Calculated properties

| compound | space group | theory | result |
|---|---|---|---|
| orthorhombic Pm$_{2}$LiCsS$_{4}$ | Cmcm, #63 | r²SCAN+rVV10 | d$_{NN}$(Li–S) 2.39 Å; d$_{NN}$(Pm–S) 2.79 Å; d$_{NN}$(Cs–S) 3.42 Å |
| monoclinic CoY$_{2}$Ge$_{2}$ | C2/m, #12 | r2SCAN | paramagnetic Curie–Weiss temperature 133 K |